Calculated properties

Within r²SCAN, CaBN (Cmcm, #63) is found to have a calculated band gap of 0.00 eV.
Within r²SCAN, MgTi (Cmme, #67) is found to have a volume per atom of 19.4 Å^3/atom.
The (102) surface of Ag2CdGeTe4 (I-4) was studied in HSE06, as a correction to r2SCAN+rVV10 (remark: a learned potential puts a cut that couldn't be used 0.06 J/m² lower), where its ionization potential from the HSE06 hybrid functional equals 5.46 eV and its EA (HSE06, most stable surface) equals 4.64 eV.
Within r2SCANh, Ag₂₄ReP₂₃S₂₄ (P1, #1) is found to have a calculated band gap of 1.00 eV.